DFT results

| Formula | Symmetry | Functional | Formation energy [eV per atom] |
|---|---|---|---|
| Sn8Ge3C5 | Pm, #6 | r2SCAN | 0.70 |